First-principles data

Formula & Case & Theory & Remark & Hf-O internuclear distance across the new bond in the optimized product structure [Å] & Cl-Si internuclear distance across the new bond in the optimized product structure [Å] \\
\hline
bare α-quartz SiO2(0001), closed by siloxane bridges & reaction HfCl4 → HfCl3* + Cl* (dissociative adsorption), 1.44 nm² surface cell & r2SCAN+rVV10 & may be largely strain & 1.87 & 2.08 \\